Calculated properties

K2TlZn2F7 (potassium thallium zinc fluoride) (I4/mmm) | r2SCAN | average Bader volume of K 19.1 Å³ | average Bader volume of Tl 23.8 Å³ | average Bader volume of Zn 8.4 Å³ | average Bader volume of F 13.9 Å³
C13H18N4S (P-1) | r2SCAN+rVV10 | average Bader volume of C 9.6 Å³ | average Bader volume of H 6.6 Å³ | average Bader volume of N 11.2 Å³ | average Bader volume of S 31.8 Å³
Ba2AcNpO6 (P21/c) | r2SCAN+U | average Bader volume of Ba 24.7 Å³ | average Bader volume of Ac 21.5 Å³ | average Bader volume of Np 15.1 Å³ | average Bader volume of O 15.9 Å³
Sc4CoGa intermetallic (C2/c) | r2SCAN | average Bader volume of Sc 14.9 Å³ | average Bader volume of Co 26.0 Å³ | average Bader volume of Ga 37.2 Å³
C12H10Br2N2Zn (P-1) | r2SCAN+rVV10 | average Bader volume of N 13.3 Å³ | average Bader volume of H 6.5 Å³ | average Bader volume of Zn 12.9 Å³ | average Bader volume of C 10.5 Å³ | average Bader volume of Br 41.0 Å³
Ti4ZnGaN2 (titanium zinc gallium nitride) (P-6m2) | r2SCAN | average Bader volume of Ti 9.9 Å³ | average Bader volume of Zn 20.5 Å³ | average Bader volume of Ga 20.8 Å³ | average Bader volume of N 11.3 Å³
ZrRuPdIn (F-43m) | r2SCAN | average Bader volume of Zr 13.2 Å³ | average Bader volume of Ru 20.5 Å³ | average Bader volume of Pd 19.0 Å³ | average Bader volume of In 16.5 Å³
Ti4FeSb2 (I4/mcm) | r2SCAN | average Bader volume of Ti 11.9 Å³ | average Bader volume of Fe 17.9 Å³ | average Bader volume of Sb 32.3 Å³
Co3GaAl2 intermetallic (P4/mmm) | r2SCAN | average Bader volume of Co 15.8 Å³ | average Bader volume of Ga 11.5 Å³ | average Bader volume of Al 5.0 Å³
Cd3Mn5Cl16 (cadmium manganese chloride) (Cm) | r2SCAN+U | average Bader volume of Cd 15.8 Å³ | average Bader volume of Mn 11.5 Å³ | average Bader volume of Cl 29.6 Å³
La2Zn3Ge6 (lanthanum zinc germanide) (Cmcm) | r2SCAN | average Bader volume of La 22.1 Å³ | average Bader volume of Zn 15.4 Å³ | average Bader volume of Ge 22.3 Å³
LaGdO2I2 (P4mm) | r2SCAN+rVV10 | average Bader volume of La 19.6 Å³ | average Bader volume of Gd 16.3 Å³ | average Bader volume of O 13.0 Å³ | average Bader volume of I 44.6 Å³
AcPaMo2O8 (actinium protactinium molybdenum oxide) (I-4) | r2SCAN+U | average Bader volume of Ac 19.3 Å³ | average Bader volume of Pa 15.2 Å³ | average Bader volume of Mo 12.0 Å³ | average Bader volume of O 12.8 Å³
KNa11 intermetallic (P6/mmm) | r2SCAN | average Bader volume of K 33.9 Å³ | average Bader volume of Na 41.1 Å³
PtInSb (platinum indium antimonide) (P4/nmm) | r2SCAN | average Bader volume of Pt 24.5 Å³ | average Bader volume of In 20.1 Å³ | average Bader volume of Sb 23.6 Å³
rock-salt YSe (Fm-3m) | r2SCAN | average Bader volume of Y 16.2 Å³ | average Bader volume of Se 31.6 Å³